tetragonal SrTiO3 in I4/mcm, #140, H at an interstitial site (H_i), charge +1, atom: Sr with 1 H at 2.43 Å and 12 O at 2.57 to 3.03 Å, 2.4 Å from the defect by HSE06 ΔSCF on r²SCAN geometries (remark: such values missed their lab check, which had only other elements) => EB(Sr 3d) − EB(Sr 3d, perfect crystal) -0.06 eV